amorphous Ga-Zn oxide (Ga:Zn = 5:1), O atom (of a hydroxyl; neighbours Ga at 1.86 Å (which has 4 O), Ga at 2.04 Å (5 O); H at 1.007 Å; 1.01 Å from the defect) at interstitial H (charge +1; as a hydroxyl; nearest metals Ga at 2.3 Å, Ga at 2.5 Å, Zn at 2.6 Å, Ga at 2.6 Å and Zn at 3.1 Å) / r2SCAN with half a core hole (remark: such values missed their lab check; a learned potential made the glass) / chemical shift of the O K absorption edge onset vs. the same atom with the defect absent 1.79 eV / shift of the intensity-weighted mean energy of the O K-edge absorption vs. the same atom with the defect absent 1.66 eV
monolayer of MoS2, then modified (S replaced by 2 O: 5.7 per nm²), recoil ejection of SO2 from the surface, kick along the outward normal to the group SO2 as a whole, which has 2 S-O bonds to the surface and whose S lies 0.71 Å below the highest atom, 1.40 nm² cell at 0 K / PBEsol on r2SCAN geometries (remark: not checked against measurements) / ΔE for removal of neutral SO$_{2}$ to infinity (all atoms frozen) 4.01 eV
gallium zinc oxide (amorphous, 1 Ga per 2 Zn), O atom (neighbours Ga at 1.89 Å (which has 4 O), Ga at 1.90 Å (5 O), Zn at 2.01 Å (4 O), Zn at 2.45 Å (5 O)), defect-free, quenched sample 1, 1 eV broadening, energy scale calibrated to ZnO's measured peak / LAK with a full core hole on r2SCAN geometries (remark: not checked against measurements; a learned potential made the glass) / O K-edge absorption intensity at the top of peak 1 of 3 (as a cross section) 1.02 Mb / σ$_{peak}$ (O K-edge, 2nd of 3 peaks) 0.84 Mb / absolute height of the 3rd of 3 oxygen K-edge absorption peaks 0.31 Mb
clean Ge(100)-p(2×2) with buckled dimers, C atom (in C5H5; bonded to H and 2 C; C-C 1.36 to 1.45 Å; one of 2 alike) of the adsorbed product of the step MgCp2 → Mg(C5H5)* + C5H5*, coverage 0.78 per nm² / r2SCAN+rVV10 (remark: the product may have lower forms) / C–H bond length 1.08 Å / vertical position with respect to the top non-H surface atom prior to adsorption 1.1 Å
SiH$_{4}$* on Co/Si-terminated CoSi(100) bearing 3.2 pre-adsorbed N,N′-dimethylacetamidinate (Me-amd) ligands per nm², 1.56 nm² cell, Me-amd: N,N'-dimethylacetamidinate / RPBE//rev-vdW-DF2 (remark: the same calculation in rev-vdW-DF2 missed its lab check on clean surfaces; it may split as it lands; the layer has a lower arrangement that the search missed; the clean surface's cell may differ in width) / shift in adsorption energy vs. the clean surface (positive if weaker) 0.77 eV
bare (10-10) β-Si$_{3}$N$_{4}$, Cl atom (bonded to Si of the surface; one of 2 alike) of reacted SiCl4 (split into Cl2Si (on N) and 2 × Cl (on Si)), coverage 0.76 per nm² / HSE06 ΔSCF on r2SCAN+rVV10 geometries (remark: its lab check passed, but had no case like this; other products may be lower) / Cl 2p3/2 core-level binding energy (CLBE, from the surface's pre-adsorption vacuum level, aligned to one measured peak) 205.26 eV
the reaction HCHO* → CH2* + O* on Rh(111) precovered with 1.9 (EtCp) per nm², 1.57 nm² cell / r2SCAN+rVV10//rev-vdW-DF2 (remark: not checked against measurements; the slab's lower magnetic state isn't used) / ΔE of reaction with adsorbates at infinite separation -0.23 eV
Mg$_{3}$CdTe$_{4}$ [No. 215], interstitial silver, an ordered alloy / r2SCAN+rVV10 with HSE06 band edges (remark: a lower state may be missing; the guest may have taken a host atom's site) / zero-phonon energy for hole capture at a centre of charge -1 2.30 eV / relaxation energy for hole capture in charge state -1 0.45 eV / photoluminescence linewidth at 300 K for recombination of a valence-band hole with the defect in charge state -1 0.37 eV
am-SiO$_{2}$ with a surface OH concentration of 4.1 per nm², P atom (in ClP; bonded to Cl, and to 2 O of the surface) of the adsorbed product of the step O-H* + O-PCl2* → (O)2PCl* + HCl (earlier: PCl3 binds at O-H and loses Cl as HCl), coverage 0.69 per nm² / PBEsol ΔSCF on r2SCAN+rVV10 geometries (remark: not checked against measurements; one small patch, and a learned potential made the glass; the surface is metastable, as it has a lower form; the product may have lower forms) / ΔBE(P 2p3/2) vs. gas-phase PCl$_{3}$ (reference P bonded to 3 Cl) -0.64 eV
clean C54-TiSi$_{2}$(001), N atom (bonded to 2 C and Zr) of intact adsorbed Zr(NMe2)4, coverage 0.64 per nm² / r2SCAN ΔSCF on r2SCAN+rVV10 geometries (remark: its lab check passed, but had no case like this; the thin slab distorts; the surface is metastable, as it has a lower form; a bond of the surface opens; the hole is probably overscreened in this small cell; a charge-transfer final state, so the main line may lie higher) / binding energy of the N 1s photoemission line (zero at the Fermi level, calibrated using one measured line) 398.24 eV
reactant complex of the gas-phase protolysis TaH3Cp2 + HBr → TaH2Cp2Br + H2, singlet / PW6B95-D3(BJ)//ωB97X-D3(BJ) (remark: not checked against measurements) / 298 K enthalpy referenced to the isolated reactants -32.4 kJ/mol
NiSi (MnP-type), (101) twin boundary, Mo on Ni site, one solute atom per 1.01 nm² / GGA-PBEsol (remark: not checked against measurements) / segregation energy at the most stable site, relative to a substitutional site in bulk NiSi (negative = favorable segregation) -0.12 eV